monoclinic HfO2, defect pair of Ba at the Hf position and W at the Hf position, most favourable atomic arrangement for each defect charge by DFT-HSE06 (remark: the supercell may bias an open shell's anisotropy; not checked against measurements) → change in charged-state formation energy at E_F = VBM, q = -2, hydrostatic ΔV/V = -1.5% 382 meV, change in charged-state formation energy at E_F = VBM, q = -2, hydrostatic ΔV/V = +1.5% -358 meV, formation enthalpy change of the defect in charge state -2 with +2% equibiaxial strain in the (001) plane, Fermi energy at the valence-band edge -706 meV, formation energy change ΔE_form at the VBM for defect charge -2 (uniaxial stress ∥ [100], -1% strain) 178 meV, formation energy change ΔE_form at the VBM for defect charge -2 (uniaxial stress ∥ [100], +1% strain) -188 meV
α-Al2O3, defect pair of Ca at the Al position and Si at the Al position, most favourable atomic arrangement for each defect charge by DFT-HSE06 (remark: the supercell may bias an open shell's anisotropy; not checked against measurements) → change in charged-state formation energy at E_F = VBM, q = +1, hydrostatic ΔV/V = -1.5% 225 meV, change in charged-state formation energy at E_F = VBM, q = +1, hydrostatic ΔV/V = +1.5% -224 meV, formation enthalpy change of the defect in charge state +1 with -2% equibiaxial strain in the (001) plane, Fermi energy at the valence-band edge 570 meV, formation enthalpy change of the defect in charge state +1 with +2% equibiaxial strain in the (001) plane, Fermi energy at the valence-band edge -356 meV, ΔE_form (-1% strain, uniaxial stress ∥ [100], q = +1, E_F at VBM, most stable orientation) 77 meV, ΔE_form (+1% strain, uniaxial stress ∥ [100], q = +1, E_F at VBM, most stable orientation) -95 meV
zinc-blende GaAs in F-43m, Re on Ga's site, in its lowest form at each charge by DFT-HSE06 (remark: a doubtful electronic state) → change in charged-state formation energy at E_F = VBM, q = +1, hydrostatic ΔV/V = -1.5% 9 meV, change in charged-state formation energy at E_F = VBM, q = +1, hydrostatic ΔV/V = +1.5% -7 meV, formation enthalpy change of the defect in charge state +1 with -2% equibiaxial strain in the (001) plane, Fermi energy at the valence-band edge 72 meV, formation enthalpy change of the defect in charge state +1 with +2% equibiaxial strain in the (001) plane, Fermi energy at the valence-band edge 114 meV, formation energy change ΔE_form at the VBM for defect charge +1 (uniaxial stress ∥ [110], -1% strain) 58 meV, formation energy change ΔE_form at the VBM for defect charge +1 (uniaxial stress ∥ [110], +1% strain) 33 meV